Calculated properties

formula & system & functional & remark & activation barrier from the separately adsorbed reactants [eV] \\
\hline
reaction Rh(acac)(CO)2* + O* → Rh(CO)2* + CH3C(O)2CHC(CH3)O* on Rh(100) & acac: acetylacetonate & RPBE//rev-vdW-DF2 & only an estimate, as no saddle converged & 2.52 \\